Crystal  Symmetry  Theory  Result
NaCoBr3  Ama2  r²SCAN+U+rVV10  electron effective mass along [001] 6.5 m0; me* along a 48 m0
KGdFeO3  Cmcm  r²SCAN+U  me* along a 0.45 m0; electron effective mass along b 0.59 m0; electron effective mass along [001] 1.2 m0
KYbP2O7  P21/c  DFT (r2SCAN)  electron effective mass along b 22 m0
Ga5La3O14Pd  #150  DFT (r2SCAN)  electron effective mass in the ab plane 43 m0; electron effective mass along [001] 2.2 m0